Calculated properties

Formula  Space group  Theory  Calculated direct gap Eg,dir [eV]  Hole effective mass mh* harmonically averaged over directions [m0]
MgHg₃ZnS₅  R3m  HSE12s+SOC  1.157  0.338